We ran r²SCAN on HfMo3Mn8 in P3m1 and found that its D(E_F) is 0.69 per eV per atom.